Calculated properties

Formula, System, Theory, Remark, "F binding energy relative to interstitial F 5.1 Å into a-Al2O3, positive if bound, E_F at the CBM of a-Al2O3 [eV]"
F-decorated O vacancy near the interface of amorphous Al2O3 on amorphous SiO2, 2.1 Å from interface 1 on the amorphous Al2O3 side, r2SCAN, one site in one model; includes a wider rearrangement of the stack; not checked against measurements, -0.12